Computed values

Compound & Case & Method & Remark & Result \\
\hline
W(NtBu)2(NMe2)2 adsorbed on bare α-quartz SiO2(0001), closed by siloxane bridges & undissociated, 0.70 molecules/nm² & HSE06-D3//r²SCAN+rVV10 & not checked against measurements & adsorbate binding energy E$_b$ (more negative = stronger binding) -0.93 eV \\
SiPh(OMe)3 adsorbed on β-Si3N4(0001) with 6.0 NH2 and 6.0 NH per nm² & undissociated, 0.67 molecules/nm² & r²SCAN+rVV10 & not checked against measurements & adsorbate binding energy E$_b$ (more negative = stronger binding) -0.79 eV \\
SiH$_2$Cl$_2$ adsorbed on H-terminated 4H-SiC(0001), with one H on each top Si atom & undissociated, 1.02 molecules/nm² & ωB97M-V//r²SCAN+rVV10 & not checked against measurements & adsorbate binding energy E$_b$ (more negative = stronger binding) -0.31 eV \\
NH$_2$ on a (2×2)-O overlayer at hcp hollows on Ru(0001), θ_O = 1/4 ML & undissociated, 0.99 molecules/nm² & RPBE & not checked against measurements & adsorbate binding energy E$_b$ (more negative = stronger binding) -2.41 eV \\
Cu(acac)2 adsorbed on Al-terminated θ-CuAl2(001) precovered with 21.9 Cu per nm² & 1.83 nm² cell, acac: acetylacetonate & optB88-vdW//rev-vdW-DF2 & the same calculation in rev-vdW-DF2 missed its lab check on clean surfaces; the surface itself rearranges; the layer rearranges into a lower form than its reference; an adsorbed state may be short-lived; it may split as it lands; the layer is metastable & adsorption energy ΔE$_{ads}$ (exothermic negative) -3.56 eV \\
SiMe3F adsorbed on bare CoSi2(111), ending in a Si-Co-Si trilayer & undissociated, 0.91 molecules/nm² & rev-vdW-DF2 & not checked against measurements & adsorbate binding energy E$_b$ (more negative = stronger binding) -0.34 eV \\
CH$_3$Cl on Si-terminated Mo$_5$Si$_3$(110) & - & optB88-vdW//rev-vdW-DF2 & the same calculation in rev-vdW-DF2 missed its lab check & adsorption energy ΔE$_{ads}$ (exothermic negative) -0.45 eV; ΔE$_{form}$ with CH$_4$, HCl and H$_2$ gases as the energy reference 0.37 eV \\
HfCp(NMe2)3 adsorbed on Si(100)-(2×1), with one H on each dimer atom & undissociated, 0.85 molecules/nm² & ωB97M-V//r²SCAN+rVV10 & not checked against measurements & adsorbate binding energy E$_b$ (more negative = stronger binding) -0.79 eV \\